GGA-PBEsol predicts that Rb2CuAuBr6 (space group I4/mmm) has a calculated energy band gap of 0.29 eV. HSE gives the (010) surface plane of monoclinic Mg<sub>2</sub>Cd<sub>2</sub>ZnS<sub>5</sub> (space group Cm) (8.0 Å thick film) a calculated energy band gap of 3.48 eV. HSE gives tetragonal Hf<sub>2</sub>Pt<sub>2</sub>AlSb (space group I-42d) a calculated energy band gap of 1.37 eV. r2SCAN+SOC gives the (110) surface plane of tetragonal Ag<sub>4</sub>CuZn<sub>5</sub> (space group P4/mmm) (6.3 Å thick film) a calculated energy band gap of 0.00 eV. HSE gives a slab model of the (110) surface of TiRu<sub>2</sub>Ni<sub>3</sub>Al<sub>4</sub> (t ≈ 8 Å, outermost Al atoms replaced with Ag) a calculated energy band gap of 0.00 eV. HSE gives the (110) surface plane of tetragonal Nb<sub>5</sub>W<sub>4</sub> (space group I4/mmm) (13.7 Å thick film) a calculated energy band gap of 0.00 eV. GW (G0W0 from r2SCAN) gives monoclinic HfSiGe<sub>5</sub>C<sub>7</sub> (space group Cm) a calculated energy band gap of 1.94 eV. rVV10 gives HfZr2S2Te4 (space group Cm) a calculated energy band gap of 0.00 eV. HSE gives Li4BaAs2 (space group R-3m) a calculated energy band gap of 1.23 eV. HSE gives cubic BaPbHfNbO<sub>6</sub> (space group F-43m) a calculated energy band gap of 0.00 eV. r²SCAN gives the (110) surface plane of cubic TaFe (space group Pm-3m) (4.3 Å thick film) a calculated energy band gap of 0.00 eV. HSE06+D3(BJ) gives a 2D slab of hexagonal Ni<sub>2</sub>SnTe<sub>2</sub> (space group P6<sub>3</sub>/mmc) (layer number N = 1) a calculated energy band gap of 0.00 eV. r²SCAN gives cubic CaTiIrGa (space group F-43m) a calculated energy band gap of 0.86 eV. HSE predicts that Cd4Te2SSe (space group Cm) has a calculated energy band gap of 1.31 eV. HSE predicts that the (110) surface plane of tetragonal AuZn<sub>2</sub>Ga (space group P4/mmm) (9.8 Å thick film) has a calculated energy band gap of 0.00 eV. HSE predicts that the (11-20) surface plane of hexagonal Fe<sub>7</sub>Co (space group P-6m2) (3.6 Å thick film) has a calculated energy band gap of 0.00 eV. r²SCAN gives the (100) surface plane of tetragonal YCo<sub>2</sub>BGe (space group I4mm) (7.4 Å thick film) a calculated energy band gap of 0.00 eV. r2SCAN+SOC predicts that Rh2NiAl (space group Fm-3m) has a calculated energy band gap of 0.00 eV. HSE predicts that monoclinic Cd<sub>3</sub>Al<sub>2</sub>GaAs<sub>3</sub>Se<sub>3</sub> (space group Cm) has a calculated energy band gap of 1.69 eV. HSE gives the (100) surface of Ni5Sn (space group Cmmm) (7.3 Å film) a calculated energy band gap of 0.00 eV. DFT-LDA gives tetragonal Ba<sub>4</sub>CuAgAu<sub>2</sub>O<sub>8</sub> (space group I4/mmm) a calculated energy band gap of 0.00 eV. BEEF-vdW gives the (0001) surface plane of rhombohedral Pt<sub>2</sub>AuSn<sub>4</sub> (space group R-3m) (9.2 Å thick film) a calculated energy band gap of 0.00 eV. DFT-LDA gives orthorhombic Ba<sub>2</sub>Pt<sub>4</sub>AsP (space group F222) a calculated energy band gap of 0.00 eV. GGA-PBEsol predicts that the (100) surface plane of tetragonal NaAg<sub>4</sub>Cl<sub>5</sub> (space group I4/mmm) (5.8 Å thick film) (remark: doubtful: the cells may differ in a second way, such as a distortion that only some of them made, so their differences needn't come from the stated change) has a calculated energy band gap of 1.16 eV.